DFT results

Si-terminated NbSi2(10-12) with subsurface interstitial N (1.0 N atoms/nm², most stable site up to 2.15 Å deep) was studied in rev-vdW-DF2, where its N local vibrational mode (LVM) frequency, lowest of three, host frozen equals 383 cm⁻¹, its middle of the three vibrational frequencies of N (host atoms fixed) equals 390 cm⁻¹ and its N vibrational frequency (highest of three modes, frozen lattice) equals 754 cm⁻¹.
atomic N on the Mo/Si-terminated tetragonal MoSi2(110) surface (the most weakly bound atom of an adsorbed layer of 9.3 N atoms/nm² (5 per cell), with the others left on the surface, most stable site) was studied in rev-vdW-DF2 (remark: the layer reconstructs the surface, and other reconstructions may be lower; metastable, as a structure with another adatom moved lies lower), where its N local vibrational mode (LVM) frequency, lowest of three, host frozen equals 371 cm⁻¹, its middle of the three vibrational frequencies of N (host atoms fixed) equals 455 cm⁻¹ and its N vibrational frequency (highest of three modes, frozen lattice) equals 943 cm⁻¹.
Within rev-vdW-DF2, subsurface interstitial N under the Si-terminated IrSi(011) surface (axes b < a < c, the most weakly bound atom of an adsorbed layer of 5.1 N atoms/nm² (4 per cell), with the others left on the surface, most stable site up to 2.15 Å deep) (remark: the layer reconstructs the surface, and other reconstructions may be lower; a whole plane shifted sideways, so it may depend on the slab's size; metastable, as a structure with another adatom moved lies lower) is found to have a N local vibrational mode (LVM) frequency, lowest of three, host frozen of 499 cm⁻¹, a middle of the three vibrational frequencies of N (host atoms fixed) of 629 cm⁻¹ and a N vibrational frequency (highest of three modes, frozen lattice) of 741 cm⁻¹.
Within rev-vdW-DF2, subsurface interstitial N under the ferromagnetic Ni(111) surface (2.1 N atoms/nm², most stable site up to 2.15 Å deep) is found to have a N local vibrational mode (LVM) frequency, lowest of three, host frozen of 541 cm⁻¹, a middle of the three vibrational frequencies of N (host atoms fixed) of 550 cm⁻¹ and a N vibrational frequency (highest of three modes, frozen lattice) of 553 cm⁻¹.
an extra N atom in amorphous Ta4N (in one cell, at the most stable site, with nearby atoms Ta 2.08, Ta 2.09, Ta 2.11, Ta 2.14, Ta 2.15 Å away) was studied in r²SCAN (remark: a learned potential made the glass), where its ν_min of the three N modes (host fixed) equals 444 cm⁻¹, its N vibrational frequency (host atoms fixed, middle of three modes) equals 602 cm⁻¹ and its N vibrational frequency (frozen host, highest of three modes) equals 638 cm⁻¹.
Within rev-vdW-DF2, Si-terminated NiSi2(111) with subsurface interstitial N (the most weakly bound atom of an adsorbed layer of 5.9 N atoms/nm² (3 per cell), with the others left on the surface, most stable site 2.58 to 5.16 Å deep) (remark: the layer reconstructs the surface, and other reconstructions may be lower; a whole plane shifted sideways, so it may depend on the slab's size) is found to have a N local vibrational mode (LVM) frequency, lowest of three, host frozen of 409 cm⁻¹, a middle of the three vibrational frequencies of N (host atoms fixed) of 610 cm⁻¹ and a N vibrational frequency (highest of three modes, frozen lattice) of 732 cm⁻¹.
the TS for N penetration into the Si/Ti-terminated TiSi(210) surface (axes b < c < a, the most weakly bound atom of an adsorbed layer of 5.1 N atoms/nm² (5 per cell), with the others left on the surface, between its most stable site on the surface and that up to 2.15 Å deep) was studied in rev-vdW-DF2, where its lower of the two N vibrational frequencies perpendicular to the path (host atoms fixed) equals 508 cm⁻¹ and its upper transverse-mode frequency of nitrogen in the rigid-lattice approximation equals 665 cm⁻¹.